Computed values

Sr7Ca3 (#2) / DFT (PBEsol) / a-axis length: 5.763 Å / unit-cell parameter b: 8.178 Å / c-axis length: 10.84 Å
RaZnPF (P4/nmm) / HSE06 hybrid DFT / a-axis length: 4.216 Å / c-axis length: 9.785 Å / mass density: 6.518 g/cm^3 / average nearest-neighbor distance ⟨dNN⟩: 2.609 Å / min. internuclear distance: 2.521 Å
FeCoAs (#157), Rh_Co defect, 1 of 9 replaced / r2SCAN meta-GGA / a-axis length: 6.066 Å / c-axis length: 3.588 Å / average distance from the impurity site to the 12 nearest atoms: 2.658 Å / atomic volume change ΔΩ/Ω0: 1.638 %
W2SeTe3 (#26) / r2SCAN+rVV10 / a-axis length: 3.477 Å / unit-cell parameter b: 6.018 Å / c-axis length: 14.07 Å / mass density: 9.355 g/cm^3 / average nearest-neighbor distance ⟨dNN⟩: 2.628 Å / mean layer spacing: 7.036 Å